First-principles data

Within rev-vdW-DF2//r2SCAN+rVV10, the reaction O-Si(SiCl3)Cl2* + glycol → O-Si(SiCl3)Cl(OCH2CH2OH)* + HCl (co-reactant's ligand exchange; following O-H* + Si2Cl6 → O-Si(SiCl3)Cl2* + HCl; the grafted Si is bonded to one O of the surface; SiCl3 = trichlorosilyl) on α-cristobalite SiO2(101) with 4.9 single silanols per nm² (1.63 nm² cell) (remark: not checked against measurements) is found to have an adsorption energy before reaction (negative if bound) of -1.02 eV, a reaction energy (from the separated reactants to the separated products) of -0.36 eV, a reaction energy (from the separated reactants to the separated products, at the best site found) of -0.66 eV, a reaction energy (from the separated reactants to the adsorbed products, before desorption) of -0.84 eV and a desorption energy of the gaseous product of 0.49 eV.